1. Cu(111) (clean) vs. a-SiO₂ (4.1 OH nm⁻²), initial uptake of tetrakis(ethylmethylamido)hafnium after the inhibitor acetylacetone (enol) (100 Pa; a full layer wherever it stays), precursor partial pressure 10 Pa: transition-state theory on optB88-vdW//r²SCAN+rVV10 (no better than guessing on published processes) (remark: r2SCAN+rVV10 missed its lab check on sticking probabilities; first steps on ideal surfaces, not a film's selectivity; one patch of a glass that a learned potential made; the slab has a lower form; this approach missed its lab check on selectivity; uptake on Cu(111) may be too high; uptake on SiO2 may be too high) log10[uptake rate on Cu(111) / uptake rate on SiO₂] at 150 °C 0.0, log10[uptake rate on Cu(111) / uptake rate on SiO₂] at 250 °C 0.0, log10[uptake rate on Cu(111) / uptake rate on SiO₂] at 350 °C -0.3